Simulation summary

Within HSE06, CaTm2HfS6 (R3) (remark: 4f levels left out) is found to have a computed bandgap of 3.05 eV.
Within r2SCAN+rVV10, the (331) surface plane of PtRa$_2$ (#225) is found to have a work function Φ of 2.42 eV.
Within the study of doping limits (r2SCAN, against HSE06's band edges), Cs$_4$GeO$_4$ (#2) is found to have an n-type dopability limit below the conduction-band minimum (CBM) of 0.30 eV.
Within r2SCAN+rVV10, cesium hexachlorogermanate (#225) is found to have a conduction-band effective mass of 0.63 m_0.
Within r2SCAN, YGaGeO5 (Pbam) is found to have a magnetic moment of 0.00 μB/atom.
CdCu$_2$SnTe$_4$ (#121) was studied in HSE06+D3, where its E$_{form}$ equals -0.25 eV/atom.
Within r2SCAN, La2MgO4 (I4/mmm) is found to have a density of 6.40 g/cc and a cohesive energy of 6.43 eV/atom.
Cl$_3$LiPb (#161) was studied in DD-RSH-CAM with spin-orbit coupling, where its offset of the lowest direct gap above the band gap calculated with DD-RSH-CAM equals 0.15 eV.